Simulation summary

With r2SCAN+rVV10, we obtain for SiMe3(NHSiMe3) adsorbed on bare C54-TiSi2(001) (coverage 0.64 × 10¹⁴ cm⁻², molecular state) (remark: the thin slab distorts; the surface is metastable, as it has a lower form; a bond of the surface opens) a surface preparation energy (distortion to the adsorption geometry) of 0.19 eV, an adsorbate distortion energy of 0.15 eV, an interaction energy of the deformed adsorbate and surface of -1.53 eV and a ΔEc,nl on adsorption (nonlocal dispersion term) of -0.54 eV. With ωB97M-V//PBE0-D3(BJ), we obtain for the gas-phase reaction TiCp2Et2 → TiCp2HEt + C2H4 (remark: not checked against measurements) an enthalpy of reaction at 298 K of 90.6 kJ/mol, a reaction Gibbs free energy at 298 K and 1 bar of 39 kJ/mol, a reaction Gibbs free energy at 500 K and 1 bar of 4 kJ/mol and a reaction Gibbs free energy at 700 K and 1 bar of -29 kJ/mol. Calculations on CH3CH2CH2CH3* → CH3CH2CH2CH2* + H* on Al/Rh-terminated RhAl(110) with harmonic transition-state theory on RPBE//rev-vdW-DF2 yield a base-10 logarithm of the per-site reverse rate constant in s⁻¹ at 300 °C and unit coverages of 8.7 and a log10 γ at 300 °C, γ = reaction probability per gas-surface collision of -14.0. Calculations on substitutional Mg on the Al site in α-AlF3 (growth conditions chosen to minimise the dopant's formation energy, chemical potentials of -9.34 eV (Mg) and -12.23 eV (Al) referenced to the elements) with r2SCAN with HSE06 band edges (remark: not checked against measurements) yield a charge-state -1 formation energy (EF at the VB maximum) of 4.27 eV and a ΔHf (EF = E_VBM + Eg/2) of -0.99 eV. Calculations on tetragonal (P42/nmc) Hf0.5Zr0.5O2 with In on 3.12% of the cation sites and Ta on 3.12% of the cation sites (stress-free, one quasi-random Hf15Zr15InTaO64 cell) with DFT-HSE06 (remark: not checked against measurements) yield a minimum pseudocubic lattice parameter of 5.067 angstrom, a median of the three pseudocubic lattice parameters of 5.068 angstrom and a longest edge of the pseudocubic cell of 5.207 angstrom. Calculations on V2H (C2/m) with RPBE//rev-vdW-DF2 (remark: not checked against measurements) yield a Gibbs formation energy at 200 °C under 1 bar H2, from solid V, harmonic phonons of 0.011 eV atom⁻¹, a Gibbs formation energy at 300 °C under 1 bar H2, from solid V, harmonic phonons of 0.034 eV atom⁻¹ and a Gibbs formation energy at 400 °C under 1 bar H2, from solid V, harmonic phonons of 0.056 eV atom⁻¹. With a collision-limit estimate on CCSD(T)//PBE0-D3(BJ), we obtain for the gas-phase reaction FeCp(SiH3)(CO)2 → FeCp(CO)2 + SiH3 (remark: not checked against measurements; a large T1 diagnostic) a log10 k∞ (s⁻¹), upper bound, 200 °C of -10.7, a log10 k∞ (s⁻¹), upper bound, 300 °C of -5.5 and a log10 k∞ (s⁻¹), upper bound, 400 °C of -1.8. Calculations on the reaction AlH(CH3)I* → AlH(CH3)* + I* on Al-terminated θ-CuAl2(001) with harmonic transition-state theory on optB88-vdW//rev-vdW-DF2 (remark: the same calculation in rev-vdW-DF2 missed its lab check on barriers; an earlier saddle may be higher) yield a lg(k_fwd/s⁻¹) at 200 °C of 11.6, a lg(k_fwd/s⁻¹) at 300 °C of 11.7, a lg(k_fwd/s⁻¹) at 400 °C of 11.8, a base-10 logarithm of the per-site reverse rate constant in s⁻¹ at 300 °C and unit coverages of 12.0 and a log10 γ at 300 °C, γ = reaction probability per gas-surface collision of 0.0.